DFT results

tetragonal HgCdZn2S4 (space group I-42m); G0W0 from r²SCAN (with r²SCAN's spin-orbit coupling added); theoretical least direct gap by G0W0 with spin-orbit coupling: 2.20 eV; theoretical excess of the least direct gap over the band gap by G0W0 with spin-orbit coupling: 0.00 eV
hexagonal SiC (space group P6_3); G0W0 from r²SCAN; theoretical least direct gap by G0W0 with spin-orbit coupling: 4.24 eV; theoretical excess of the least direct gap over the band gap by G0W0 with spin-orbit coupling: 0.51 eV
ZnGeTe2 (space group P3m1); G0W0 from r²SCAN (with r²SCAN's spin-orbit coupling added); theoretical least direct gap by G0W0 with spin-orbit coupling: 1.72 eV; theoretical excess of the least direct gap over the band gap by G0W0 with spin-orbit coupling: 0.35 eV
tetragonal ThZr3O8 (space group P-42m); G0W0 from r²SCAN (with r²SCAN's spin-orbit coupling added); theoretical least direct gap by G0W0 with spin-orbit coupling: 5.52 eV; theoretical excess of the least direct gap over the band gap by G0W0 with spin-orbit coupling: 0.08 eV
rhombohedral SnSe2 (space group R-3m); G0W0 from r²SCAN (with r²SCAN's spin-orbit coupling added); theoretical least direct gap by G0W0 with spin-orbit coupling: 1.36 eV; theoretical excess of the least direct gap over the band gap by G0W0 with spin-orbit coupling: 0.20 eV
hexagonal HgI2 (space group P6_3/mmc); G0W0 from r²SCAN (with r²SCAN's spin-orbit coupling added); theoretical least direct gap by G0W0 with spin-orbit coupling: 1.32 eV; theoretical excess of the least direct gap over the band gap by G0W0 with spin-orbit coupling: 0.02 eV
monoclinic HgGeS (space group P2_1/m); G0W0 from r²SCAN (with r²SCAN's spin-orbit coupling added); theoretical least direct gap by G0W0 with spin-orbit coupling: 1.69 eV; theoretical excess of the least direct gap over the band gap by G0W0 with spin-orbit coupling: 0.93 eV
orthorhombic AlTeBr (space group Pbca); G0W0 from r²SCAN (with r²SCAN's spin-orbit coupling added); theoretical least direct gap by G0W0 with spin-orbit coupling: 4.66 eV; theoretical excess of the least direct gap over the band gap by G0W0 with spin-orbit coupling: 0.13 eV
Ca2PbGeTe4 (space group Pm); G0W0 from r²SCAN (with r²SCAN's spin-orbit coupling added); theoretical least direct gap by G0W0 with spin-orbit coupling: 1.04 eV; theoretical excess of the least direct gap over the band gap by G0W0 with spin-orbit coupling: 0.00 eV
tetragonal ZnAu2O4 (space group I4_1/amd); G0W0 from r²SCAN (with r²SCAN's spin-orbit coupling added); theoretical least direct gap by G0W0 with spin-orbit coupling: 3.14 eV; theoretical excess of the least direct gap over the band gap by G0W0 with spin-orbit coupling: 0.50 eV
trigonal RbNa2Sc(PO4)2 (space group P-3m1); G0W0 from r²SCAN (with r²SCAN's spin-orbit coupling added); theoretical least direct gap by G0W0 with spin-orbit coupling: 8.16 eV; theoretical excess of the least direct gap over the band gap by G0W0 with spin-orbit coupling: 0.19 eV
trigonal PbNb2O6 (space group P-31m); G0W0 from r²SCAN (with r²SCAN's spin-orbit coupling added); theoretical least direct gap by G0W0 with spin-orbit coupling: 3.71 eV; theoretical excess of the least direct gap over the band gap by G0W0 with spin-orbit coupling: 0.26 eV
tetragonal ordered CdTe0.5S0.5 (space group P-4m2); G0W0 from r²SCAN (with r²SCAN's spin-orbit coupling added); theoretical least direct gap by G0W0 with spin-orbit coupling: 1.31 eV; theoretical excess of the least direct gap over the band gap by G0W0 with spin-orbit coupling: 0.00 eV
rhombohedral ordered CdTe0.8S0.2 (space group R3m); G0W0 from r²SCAN (with r²SCAN's spin-orbit coupling added); theoretical least direct gap by G0W0 with spin-orbit coupling: 1.15 eV; theoretical excess of the least direct gap over the band gap by G0W0 with spin-orbit coupling: 0.00 eV
Sr3Be4Si4B4O21 (space group P21); G0W0 from r²SCAN (with r²SCAN's spin-orbit coupling added); theoretical least direct gap by G0W0 with spin-orbit coupling: 9.40 eV; theoretical excess of the least direct gap over the band gap by G0W0 with spin-orbit coupling: 0.27 eV
trigonal Co2Al4O9 (space group P-3); G0W0 from r²SCAN; theoretical least direct gap by G0W0 with spin-orbit coupling: 2.51 eV; theoretical excess of the least direct gap over the band gap by G0W0 with spin-orbit coupling: 0.01 eV
tetragonal Be2Si2C3 (space group I-4m2); G0W0 from r²SCAN; theoretical least direct gap by G0W0 with spin-orbit coupling: 2.72 eV; theoretical excess of the least direct gap over the band gap by G0W0 with spin-orbit coupling: 0.90 eV
orthorhombic Na2GeS3 (space group Cmc2_1); G0W0 from r²SCAN (with r²SCAN's spin-orbit coupling added); theoretical least direct gap by G0W0 with spin-orbit coupling: 4.52 eV; theoretical excess of the least direct gap over the band gap by G0W0 with spin-orbit coupling: 0.07 eV
cubic CsAlO2 (space group Fd-3m); G0W0 from r²SCAN (with r²SCAN's spin-orbit coupling added); theoretical least direct gap by G0W0 with spin-orbit coupling: 7.45 eV; theoretical excess of the least direct gap over the band gap by G0W0 with spin-orbit coupling: 0.00 eV
tetragonal Mg3Ga2P4 (space group I-42m); G0W0 from r²SCAN (with r²SCAN's spin-orbit coupling added); theoretical least direct gap by G0W0 with spin-orbit coupling: 1.72 eV; theoretical excess of the least direct gap over the band gap by G0W0 with spin-orbit coupling: 0.00 eV
ZnB2Se4 (space group Pban); G0W0 from r²SCAN (with r²SCAN's spin-orbit coupling added); theoretical least direct gap by G0W0 with spin-orbit coupling: 3.31 eV; theoretical excess of the least direct gap over the band gap by G0W0 with spin-orbit coupling: 0.04 eV
tetragonal LiAlSe2 (space group I-42d); G0W0 from r²SCAN (with r²SCAN's spin-orbit coupling added); theoretical least direct gap by G0W0 with spin-orbit coupling: 4.78 eV; theoretical excess of the least direct gap over the band gap by G0W0 with spin-orbit coupling: 0.00 eV
tetragonal ZnGeN2 (space group P-4m2); G0W0 from r²SCAN (with r²SCAN's spin-orbit coupling added); theoretical least direct gap by G0W0 with spin-orbit coupling: 2.69 eV; theoretical excess of the least direct gap over the band gap by G0W0 with spin-orbit coupling: 0.00 eV
tetragonal ordered Ga0.75Al0.25N (space group I-42m); G0W0 from r²SCAN (with r²SCAN's spin-orbit coupling added); theoretical least direct gap by G0W0 with spin-orbit coupling: 4.01 eV; theoretical excess of the least direct gap over the band gap by G0W0 with spin-orbit coupling: 0.00 eV